DFT results

At the revTPSS level, ordered Zr0.5Ti0.5Ge [R-3m] (+0.8% strain applied along the [0001] axis) (remark: doubtful) shows an average Fermi velocity of 3.796 10⁵ m/s.
At the GGA-PBE level, L12 Cu3Pd (remark: doubtful) shows an average Fermi velocity of 6.314 10⁵ m/s.